Task: estimate the optB88-vdW//rev-vdW-DF2 result for HfH(NH2)CpCl2 adsorbed on Hf/N-terminated HfN(100) (remark: the same calculation in rev-vdW-DF2 missed its lab check).
Answer: E$_{f}$ [Hf(s)/CH$_{4}$(g)/HCl(g)/NH$_{3}$(g)/H$_{2}$(g) references] -3.54 eV